DFT results

harmonic transition-state theory on optB88-vdW//rev-vdW-DF2 predicts that the reaction Ru(Me-amd)2(CO)2* → Ru(Me-amd)2(CO)* + CO* on Ru(0001) precovered with 10.1 H per nm² (1.59 nm² cell, Me-amd: N,N'-dimethylacetamidinate) (remark: the same calculation in rev-vdW-DF2 missed its lab check on clean surfaces' barriers; the search may have missed a lower arrangement of the layer; may be too fast, as any rise to the separated fragments isn't counted) has a log10 of the forward rate coefficient in s⁻¹ at 200 °C of 8.8, a log10 of the forward rate coefficient in s⁻¹ at 300 °C of 9.6 and a log10 of the forward rate coefficient in s⁻¹ at 400 °C of 10.1. harmonic transition-state theory on optB88-vdW//rev-vdW-DF2 predicts that the reaction of adsorbed Ir(CH2CHCH2)3 with adsorbed O to give adsorbed Ir(CH2CHCH2)2(CH2CHCH) and adsorbed OH on Ir(211) pre-covered with 7.7 O atoms per nm² (1.82 nm² cell) (remark: the same calculation in rev-vdW-DF2 missed its lab check on clean surfaces' barriers; a lower path, on which other bonds change too, may exist; may be too fast, as any rise to the separated fragments isn't counted) has a log10 of the site-normalized forward rate constant in s⁻¹ at unit coverages, 200 °C of -3.6, a log10 of the site-normalized forward rate constant in s⁻¹ at unit coverages, 300 °C of -1.0 and a log10 of the site-normalized forward rate constant in s⁻¹ at unit coverages, 400 °C of 0.8. harmonic transition-state theory on RPBE//rev-vdW-DF2 predicts that the reaction Rh(C2H4)2(Cp)* + O* → Rh(C2H4)2* + cyclo[CH(O)CHCHCHCH]* on Rh(111) precovered with 5.1 O per nm² (1.57 nm² cell) (remark: only an estimate, as no saddle converged; may be too fast, as any rise to the separated fragments isn't counted) has a log10 of the site-normalized forward rate constant in s⁻¹ at unit coverages, 200 °C of -3.0, a log10 of the site-normalized forward rate constant in s⁻¹ at unit coverages, 300 °C of -0.2 and a log10 of the site-normalized forward rate constant in s⁻¹ at unit coverages, 400 °C of 1.8.